First-principles data

Within r2SCAN, Cd substituting for Ta in MgTa2O6 (P42/mnm) (1 in 8) (remark: doubtful: the moment doesn't fit the electron count, so bands are partly filled on this k-mesh) is found to have a total magnetic moment per cell of 2.78 μ_B and a largest single-site spin moment (m<sub>max</sub>) of 0.340 μ_B. A Te-for-I substitution in CsRbBrI (P4/mmm) (doped with 25% tellurium) was studied in PBEsol, where its total magnetic moment per cell equals 1 μ_B and its largest single-site spin moment (m<sub>max</sub>) equals 0.416 μ_B. Within PBEsol, a neutral As vacancy in Al<sub>4</sub>P<sub>3</sub>As (Pmm2) (32-atom simulation cell) is found to have a total magnetic moment per cell of 0.926 μ_B and a largest single-site spin moment (m<sub>max</sub>) of 0.062 μ_B. Within r²SCAN+D3(BJ), a Nb-for-vanadium substitution (site 3 of 3) in Ba<sub>2</sub>V<sub>3</sub>O<sub>9</sub> (barium vanadium oxide) (P2<sub>1</sub>) (substituted fraction x = 1/6) is found to have a total magnetic moment per cell of 2 μ_B and a largest single-site spin moment (m<sub>max</sub>) of 1.533 μ_B. Within PBEsol, a neutral O vacancy (next to 1 Ca and 5 Mg) in CaMg<sub>6</sub>VO<sub>8</sub> (calcium magnesium vanadium oxide) (P4/mmm) (32-atom simulation cell) (remark: doubtful: the moment doesn't fit the electron count, so bands are partly filled on this k-mesh) is found to have a total magnetic moment per cell of 5.875 μ_B and a largest single-site spin moment (m<sub>max</sub>) of 2.239 μ_B. A neutral native H interstitial in RbHS (rubidium hydrosulfide) (Cmcm) (24-atom simulation cell) was studied in PBEsol, where its total magnetic moment per cell equals 1 μ_B and its largest single-site spin moment (m<sub>max</sub>) equals 0.076 μ_B. A Cr-for-Zn substitution in hexagonal zinc selenide (substituted fraction x = 1/18) was studied in r²SCAN+rVV10, where its total magnetic moment per cell equals 4 μ_B and its largest single-site spin moment (m<sub>max</sub>) equals 3.608 μ_B. Within vdW-DF2, a Zr-for-Al substitution (site 2 of 2) in CaAl<sub>2</sub>O<sub>4</sub> (monocalcium aluminate) (P2<sub>1</sub>/m) (substituted fraction x = 1/8) is found to have a total magnetic moment per cell of 1.001 μ_B.